DFT results

When a W atom (in C4O4W; bonded to 4 C, and to 2 Ru and Al of the surface) of reacted W(CO)6 (split into C4O4W (on Al and Ru) and 2 × CO (on Ru)) on bare RuAl(110) (coverage 1.00 per nm²) is calculated with r²SCAN+rVV10 (remark: other products may be lower), the d<sub>min</sub>(W–C) is 1.90 Å, the maximum bond distance r<sub>max</sub>(W–C) is 2.16 Å, the shortest W–Ru bond length to the surface is 2.69 Å, the longest W–Ru bond length to the surface is 2.92 Å, the W–Al(surf) bond length is 2.75 Å and the vertical position with respect to the top non-H surface atom prior to adsorption is 2.3 Å.

We ran r²SCAN+rVV10 on a W atom (bonded to 6 C) of intact adsorbed W(CO)6 on hydroxylated (-111) surface of monoclinic HfO<sub>2</sub> with 2.3 terminal and 2.3 bridging OH groups per nm² (coverage 0.76 per nm²) (remark: a bond of the surface opens) and found that its d<sub>min</sub>(W–C) is 1.99 Å, its maximum bond distance r<sub>max</sub>(W–C) is 2.21 Å and its vertical position with respect to the top non-H surface atom prior to adsorption is 2.1 Å.

When a W atom (in C5O5W; bonded to 5 C, and to 3 Co of the surface) of reacted W(CO)6 (split into C5O5W (on Co) and CO (on Co)) on pristine cobalt (0001) substrate (coverage 1.19 per nm²) is calculated with r²SCAN+rVV10 (remark: other products may be lower), the d<sub>min</sub>(W–C) is 2.01 Å, the maximum bond distance r<sub>max</sub>(W–C) is 2.16 Å, the shortest W–Co bond length to the surface is 2.52 Å, the longest W–Co bond length to the surface is 2.90 Å and the vertical position with respect to the top non-H surface atom prior to adsorption is 2.2 Å.

When a W atom (in C4O4W; bonded to 4 C, and to 3 Ir of the surface) of the adsorbed product of the step W(CO)5* → W(CO)4* + CO* (earlier: W(CO)6 dissociates at its bond to CO) on pristine iridium (111) substrate (coverage 0.98 per nm²) is calculated with r²SCAN+rVV10 (remark: the product may have lower forms), the d<sub>min</sub>(W–C) is 1.99 Å, the maximum bond distance r<sub>max</sub>(W–C) is 2.05 Å, the shortest W–Ir bond length to the surface is 2.64 Å, the longest W–Ir bond length to the surface is 3.01 Å and the vertical position with respect to the top non-H surface atom prior to adsorption is 2.3 Å.

When a W atom (bonded to 6 C) of intact adsorbed W(CO)6 on O(2×1)/Mo(110) with threefold-hollow adsorption at θ_O = 0.5 (coverage 0.89 per nm²) is calculated with r²SCAN+rVV10 (remark: at best metastable, as a reacted form is lower), the d<sub>min</sub>(W–C) is 1.97 Å, the maximum bond distance r<sub>max</sub>(W–C) is 2.24 Å and the vertical position with respect to the top non-H surface atom prior to adsorption is 2.3 Å.